Calculated properties

r²SCAN+rVV10 run on Na₄Ag₂MnCl₈ (I4/mmm), gap: HSE06, wavelength: 589, thickness: 500 finished: calculated Kane energy of the transition across the least direct gap = 0.00 eV
r²SCAN+rVV10 run on Mg₃ZnSc₈Se₁₆ (P4̄m2) finished: bulk modulus = 66 GPa
r²SCAN run on W₃ReC₄ (Fmm2) finished: calculated band gap = 0.0 eV
r²SCAN run on NaLa₂Sc₃ (P3̄m1) (remark: the magnetic order is undecided) finished: largest atomic moment = 0.59 μB, magnetisation = 0.02 T, size of the spin polarisation at Fermi level = 31 %, lead of parallel spins over the best other order = 4 meV per magnetic atom
r²SCAN run on KW₆N₉ (P6̄2m) finished: magnetic moment = 0.0 μB per atom
r²SCAN run on Fe₅Co₄Si (R3̄m) finished: volume = 11 Å³ per atom
r²SCAN+rVV10 run on C16H19 (P-1) finished: density = 1.22 g/cm³, energy above competing phases = 29 meV/atom, cohesive energy = 4.94 eV/atom
r²SCANh run on YAcN₂ (Pna2₁) finished: volume = 21 Å³ per atom